{"formula": "H8Mn5O12S", "sg": "#2", "xc": "r²SCAN+U", "nearest neighbours (H–O) [Å]": 0.96, "nearest neighbours (S–O) [Å]": 1.47, "nearest neighbours (Mn–O) [Å]": 2.10}
{"formula": "CNiPtSc2", "sg": "#123", "xc": "r²SCAN", "nearest neighbours (Ni–C) [Å]": 1.79, "nearest neighbours (Sc–C) [Å]": 2.28, "nearest neighbours (Sc–Pt) [Å]": 2.90}
{"formula": "GaMg2Zn", "sg": "#123", "xc": "r²SCAN", "nearest neighbours (Mg–Zn) [Å]": 2.84, "nearest neighbours (Mg–Ga) [Å]": 2.88}
{"formula": "NiSnSr", "sg": "#129", "xc": "r²SCAN", "nearest neighbours (Ni–Sn) [Å]": 2.60, "nearest neighbours (Sr–Ni) [Å]": 3.22}